Computed values

MnUBa2O6 (space group Fm-3m) | PBEsol | average volume per atom 15 Å³/atom